DFT results

Q: What does RPBE//r²SCAN+rVV10 give for the etch step (*Ge)(*Si)SiCl2 + HCl(g) → (*Ge)SiCl3 + *SiH (HCl breaking the Si-Si back bond; once the site has reacted with 1 HCl) on Si0.5Ge0.5(100)-2×1 with one Cl saturating the dangling bond of each dimer atom (periodic slab with a lateral area of 1.22 nm²) (remark: r2SCAN+rVV10 missed its lab check on barriers; includes the strain of a crowded layer; one random arrangement of the alloy; other bonds change too)?
A: The reaction barrier measured from the adsorbed initial state is 2.09 eV, the E(TS) − E(separated reactants) is 2.18 eV, the backward barrier is 2.20 eV and the overall activation energy (maximum energy increase from any state to any subsequent state) is 2.18 eV.

Q: What does PBEsol on HSE06 geometries give for an O vacancy with added H (charge +3; 2.6 Å into the amorphous Al2O3 from the interface; nearest its centre are H at 0.0 Å, O at 1.0 Å and O at 1.7 Å) in a stack of non-crystalline Al2O3 layer over a non-crystalline InGaZn4O7 underlayer (remark: atoms' shifts narrowly missed their lab check; one small model of the interface; includes a wider rearrangement of the stack; atoms move off their sites; the passivant doesn't stay bonded at the defect)?
A: The initial-state O 1s binding energy shift due to the defect, for a single atom 2.8 Å from the defect centre is 0.53 eV, the defect-induced Al 2p BE shift without final-state effects (one atom 2.8 Å from the defect center, lower signed value of the 2 site types there) is 0.43 eV, the defect-induced chemical shift of the aluminum 2p binding energy (initial state, one atom, higher-valued of 2 environments at 2.8 Å from the defect centre) is 0.53 eV, the defect-induced initial-state O 1s binding-energy shift averaged over 2 atoms 3.0 Å from the defect center is 0.51 eV, the initial-state Al 2p binding energy shift due to the defect, for a single atom 3.1 Å from the defect centre is 0.91 eV and the defect-induced O 1s BE shift without final-state effects (one atom 3.1 Å from the defect center, lower signed value of the 2 site types there) is 0.76 eV.

Q: What does HSE06 ΔSCF on r²SCAN+rVV10 geometries give for a B atom (in B2H6; bonded to 3 H, and to O and 2 Mg of the surface) of reacted B2H6 (rearranged) on bare MgO(100) (coverage 0.71 per nm²) (remark: not checked against measurements; other products may be lower)?
A: The chemical shift ΔEb of the boron 1s binding energy relative to boron bonded to 4 hydrogen atoms and to boron in B2H6 vapour is -1.86 eV.

Task: estimate the r2SCAN result for an O atom (bonded to 2 In and 1 Zn; to 3 In and 1 Zn without the defect; 2.87 Å from the defect) at an O vacancy holding two H (charge +2; as one H on metal and a hydroxyl; the missing O was bonded to 1 In and 2 Zn; nearest metals Zn at 1.9 Å, Zn at 2.0 Å, In at 2.2 Å, Zn at 2.7 Å and Zn at 3.1 Å) in amorphous In-Ga-Zn-O (In:Ga:Zn = 5:1:6) (remark: such values missed their lab check; a learned potential made the glass).
Answer: nuclear quadrupole coupling constant C_Q of ¹⁷O 2.33 MHz and asymmetry parameter η of the electric field gradient tensor 0.15